Computed values

- C₁₀H₁₈O₆ (P2₁/c, No. 14): r2SCAN+rVV10 pressure coefficient of the band gap dE_g/dP 106 meV/GPa, calculated band-gap deformation potential dE_g/d ln V -1.72 eV, calculated hydrostatic deformation potential of the lowest direct gap (dE/d ln V) -1.16 eV, bulk modulus of elasticity 16.2 GPa
- BiGaO3 (P21/c): r2SCAN pressure coefficient of the band gap dE_g/dP 94.3 meV/GPa, calculated band-gap deformation potential dE_g/d ln V -3.97 eV, calculated hydrostatic deformation potential of the lowest direct gap (dE/d ln V) -2.57 eV, bulk modulus of elasticity 42.1 GPa
- LaMgGeF (P4/nmm, No. 129): r2SCAN pressure coefficient of the band gap dE_g/dP -11.2 meV/GPa, calculated band-gap deformation potential dE_g/d ln V 0.84 eV, calculated hydrostatic deformation potential of the lowest direct gap (dE/d ln V) 0.84 eV, bulk modulus of elasticity 74.9 GPa
- LaHfNbO₆ (P3̄1c, No. 163): r2SCAN pressure coefficient of the band gap dE_g/dP 8.6 meV/GPa, calculated band-gap deformation potential dE_g/d ln V -1.14 eV, calculated hydrostatic deformation potential of the lowest direct gap (dE/d ln V) -1.65 eV, bulk modulus of elasticity 132 GPa